{"compound": "Ba4Ga2Te2S5", "space_group": "P4/mbm", "method": "r²SCAN+rVV10", "elastic constant C11 [GPa]": 68.4, "elastic constant C12 [GPa]": 27.4, "elastic constant C13 [GPa]": 26.1, "elastic constant C33 [GPa]": 87.2, "elastic constant C44 [GPa]": 26.8, "elastic constant C66 [GPa]": 27.8}